First-principles data

gaseous Co(CO)2(NO)(NMe3), name: dicarbonyl(nitrosyl)(trimethylamine)cobalt
functional: ωB97M-V//ωB97X-D3(BJ)
remark: not checked against measurements; spin-contaminated
first vertical ionization energy: 7.12 eV
adiabatic ionization energy (AIE): 6.53 eV
adiabatic electron affinity (optimised anion fragmented but still loosely held together): 0.50 eV
anion vertical detachment energy (anion consists of loosely bound fragments): 1.57 eV